{"compound": "CaGeO3 perovskite", "space_group": "Pnma", "method": "GGA-PBEsol", "ΔE_f [eV per atom]": -2.36, "measured": "CaGeO3 (triclinic, P-1): formation enthalpy = -2.6642 eV/atom (298 K)"}
{"compound": "Au3Sn3Bi2Sb (gold tin bismuth antimonide)", "space_group": "P1", "method": "r²SCAN", "ΔE_f [eV per atom]": 0.02}
{"compound": "GaIn3B4As6Sb2", "space_group": "P1", "method": "r²SCAN", "ΔE_f [eV per atom]": 0.08}
{"compound": "HfSn3Te4 (hafnium tin telluride)", "space_group": "I4mm", "method": "r2SCAN+rVV10", "ΔE_f [eV per atom]": -0.18}
{"compound": "InGa4Sb5 (indium gallium antimonide)", "space_group": "Imm2", "method": "r²SCAN", "ΔE_f [eV per atom]": -0.22}
{"compound": "Mn5Ge", "space_group": "Cmmm", "method": "GGA-PBEsol", "remark": "doubtful", "ΔE_f [eV per atom]": -0.10}
{"compound": "Mg4ZnHg3F8 (magnesium zinc mercury fluoride)", "space_group": "R-3m", "method": "GGA-PBEsol", "ΔE_f [eV per atom]": -2.46}
{"compound": "V-Pd-Ni-Ag compound V6Pd3Ni2Ag", "space_group": "C2/m", "method": "GGA-PBEsol", "ΔE_f [eV per atom]": -0.09}
{"compound": "V-Al compound V5Al", "space_group": "Cmmm", "method": "WC", "ΔE_f [eV per atom]": -0.10}
{"compound": "InAl4As2Sb3", "space_group": "Cm", "method": "PET-MAD-S 1.6+D3(BJ) (machine-learned potential)", "ΔE_f [eV per atom]": -0.32}
{"compound": "Pd2B", "space_group": "Pnnm", "method": "r²SCAN", "ΔE_f [eV per atom]": -0.28}
{"compound": "SnGe3Si3", "space_group": "R3m", "method": "GGA-PBEsol", "ΔE_f [eV per atom]": 0.07}
{"compound": "KAcCl4", "space_group": "P4/mmm", "method": "r²SCAN", "ΔE_f [eV per atom]": -2.67}
{"compound": "Mg-In compound MgIn2", "space_group": "P-62m", "method": "SG4", "remark": "doubtful: it includes the strain energy of another functional's geometry", "ΔE_f [eV per atom]": -0.04}
{"compound": "ZnLaPS", "space_group": "R-3m", "method": "r2SCAN+SOC", "remark": "doubtful: it includes the strain energy of another functional's geometry", "ΔE_f [eV per atom]": -1.38}
{"compound": "Ag4AlGa3S8 (silver aluminum gallium sulfide)", "space_group": "C2", "method": "rMS-RPBEl", "remark": "doubtful: it includes the strain energy of another functional's geometry", "ΔE_f [eV per atom]": -0.48}
{"compound": "Al3GaPSb3", "space_group": "R3m", "method": "LDA", "remark": "doubtful: it includes the strain energy of another functional's geometry", "ΔE_f [eV per atom]": -0.20}
{"compound": "FrLiHgSe2 (francium lithium mercury selenide)", "space_group": "I-4m2", "method": "r²SCAN", "ΔE_f [eV per atom]": -1.03}
{"compound": "TiHfS2Se2", "space_group": "Pm", "system": "atomically thin sheet, 1 layer thick", "method": "rev-vdW-DF2", "ΔE_f [eV per atom]": -1.33}
{"compound": "ruthenium dioxide", "space_group": "P42/mnm", "method": "HSE06", "remark": "doubtful: it includes the strain energy of another functional's geometry", "ΔE_f [eV per atom]": -0.98, "measured": "formation enthalpy = -72 kcal/mol (298 K)"}
{"compound": "Mg-Ni-In compound MgNiIn", "space_group": "Pnma", "method": "rMS-RPBEl", "remark": "doubtful: it includes the strain energy of another functional's geometry", "ΔE_f [eV per atom]": -0.17}
{"compound": "K2TeBr4I2", "space_group": "C2/m", "method": "GAM", "remark": "doubtful: it includes the strain energy of another functional's geometry", "ΔE_f [eV per atom]": -1.00}
{"compound": "Ti5MoRu4", "space_group": "P4/mmm", "method": "r²SCAN", "ΔE_f [eV per atom]": -0.69}
{"compound": "B20 osmium monosilicide", "method": "TM", "ΔE_f [eV per atom]": -0.47, "measured": "formation enthalpy = -65.2 kJ/mol (298 K)"}
{"compound": "Ba-Pd-In compound BaPdIn", "space_group": "P213", "method": "r²SCAN", "ΔE_f [eV per atom]": -0.67}
{"compound": "Mn2FeCo", "space_group": "I-4m2", "method": "HSE06", "remark": "doubtful: it includes the strain energy of another functional's geometry", "ΔE_f [eV per atom]": 0.67}
{"compound": "Ti-Cu-Ga compound TiCu2Ga", "space_group": "Fm-3m", "method": "r²SCAN", "ΔE_f [eV per atom]": -0.27}
{"compound": "Mg-Ag-Sn compound Mg4Ag3Sn", "space_group": "R-3m", "method": "r²SCAN", "ΔE_f [eV per atom]": -0.16}
{"compound": "calcium orthostannate", "space_group": "Pbam", "method": "MACE-MPA-0 (machine-learned potential)", "ΔE_f [eV per atom]": -2.64}
{"compound": "TiTe2", "space_group": "P63mc", "system": "sheet, 1 layer", "method": "PET-OMat-S (machine-learned potential)", "remark": "doubtful: it includes the strain energy of another functional's geometry", "ΔE_f [eV per atom]": -0.71}
{"compound": "Ba-Ca-Pd compound BaCa3Pd", "space_group": "I4mm", "method": "rVV10", "remark": "doubtful: it includes the strain energy of another functional's geometry", "ΔE_f [eV per atom]": -0.31}
{"compound": "Zr-Pt-In-Ga compound Zr8Pt2In3Ga3", "space_group": "I4/mmm", "method": "vdW-DF2", "remark": "doubtful: it includes the strain energy of another functional's geometry", "ΔE_f [eV per atom]": -0.35}